Simulation summary

Compound & System & Method & Remark & Thermochemical threshold energy at 0 K [eV] \\
\hline
gas-phase negative-ion formation process PCl + e⁻ → Cl + P⁻ & - & CCSD(T)//ωB97X-D3(BJ) & not checked against measurements & 2.51 \\
gas-phase dissociative electron attachment e⁻ + 4-MeOC6H4NH2 → C7H8NO (SMILES COc1ccc([NH])cc1) + H⁻ & parent molecule: 4-methoxyaniline & B2GP-PLYP-D3(BJ)//ωB97X-D3(BJ) & not checked against measurements; spin-contaminated & 3.31 \\
gas-phase dissociative ionization e⁻ + SiH2(SiMe3) → SiH(SiMe3)⁺ + H + 2 e⁻ & - & PBE0-D3(BJ)//ωB97X-D3(BJ) & not checked against measurements & 10.41 \\
the gas-phase dissociative electron attachment e⁻ + Sn(OH)(acac) → Sn(OH)⁻ + acac & acac: acetylacetonato & ωB97M-V//ωB97X-D3(BJ) & not checked against measurements & 3.12 \\